PW91 gives Hf₂GeO₆ in I4/mmm, No. 139 (remark: doubtful: so small a gap may close between the k-points) a calculated band gap of 0.03 eV.

DFT (LDA) predicts that Co₂Ni₃Si₁₀ in Immm, No. 71 (ε_[100] = -1.5%, uniaxial) has a calculated band gap of 0.00 eV.

rSCAN gives CoAgNi in P3m1, No. 156 (remark: doubtful) a calculated band gap of 0.00 eV.

MS2 gives MgSnS₂ in P4mm, No. 99 a calculated band gap of 0.84 eV.

RPBE gives Au₂InSnSb₂ in R3m, No. 160 a calculated band gap of 0.00 eV.

DFT-r2SCAN predicts that BiSb₃Se₂Te₄ in Pm, No. 6 has a calculated band gap of 0.31 eV.

HSE03 gives YAgO2 in P63/mmc a calculated band gap of 3.56 eV.

r²SCAN+rVV10 gives NaTiS₂ in R3̄m, No. 166 a calculated band gap of 0.00 eV.

HSE06@PBE gives InGaAl₂O₆ in Cm, No. 8 (ε = -3% along [100], all other strain components zero) a calculated band gap of 4.50 eV.

PBE+D3(BJ) predicts that ZnS in P6₃mc, No. 186 (+1.12% shear, axes [11̄00] and [0001]) has a calculated band gap of 2.27 eV. In experiments on unstrained ZnS (β, zincblende, F-43m), the band gap is 3.84 eV.

DFT (LDA) gives diamond cubic Si in Fd-3m (at 3 GPa) a calculated band gap of 0.46 eV. In the lab, Si (adamantine, Fd-3m) at ambient pressure shows a band gap of 1.12 eV (300 K).

DFT-HSE06 gives Na₃InF₆ in P2₁/c, No. 14 a calculated band gap of 7.54 eV.

DFT-PBEsol predicts that La₂InAl₂Sb in Imm2, No. 44 (under biaxial strain of -3% in the (001) plane, other dimensions fixed) has a calculated band gap of 0.00 eV.

DFT-PBEsol gives LaYO₃ in P3̄m1, No. 164 ((101̄0) biaxial strain, ε = +0.5%) a calculated band gap of 3.87 eV.

DFT-HSE06 gives Tl₃AsO₃ in R3m, No. 160 a calculated band gap of 1.94 eV.

GFN1-xTB (tight binding) gives W₃MoS₄Se₄ in P6̄m2, No. 187 a calculated band gap of 1.16 eV.

PBE+D3(BJ) gives CdHgO₂ in P4/mmm, No. 123 ((001) biaxial strain, ε = +0.8%) a calculated band gap of 0.00 eV.

HSE06@PBE predicts that In₂Ga₂AlN₅ in C222₁, No. 20 has a calculated band gap of 1.65 eV.

PBE+D3(BJ) predicts that ScHS₂ in Cmc2₁, No. 36 ((010) biaxial strain, ε = +0.5%) has a calculated band gap of 1.12 eV.

DFT (LDA) predicts that face-centered cubic Co (ε_[111] = +1%, uniaxial) has a calculated band gap of 0.00 eV. Experimentally, unstrained Co (A1, Fm-3m) has a band gap of 0 eV (metallic, no gap).

DFT-PBE predicts that Cd₂SeTe in R3m, No. 160 ((0001) biaxial strain, ε = -2.4%) (remark: doubtful: the gap is so narrow that the bands may be crossed or inverted) has a calculated band gap of 0.09 eV.

optB86b-vdW gives a sheet of ZrSe₃ (under an in-plane biaxial strain of +1.6%) a calculated band gap of 0.58 eV.

DFT (LDA) predicts that TiYAl₂O₆ in P3̄m1, No. 164 (+6.75% shear, axes [11̄00] and [0001]) has a calculated band gap of 0.00 eV.

DFT-PBEsol gives FeF3 in Pm-3m (-0.8% biaxial strain in the (001) plane) a calculated band gap of 0.00 eV.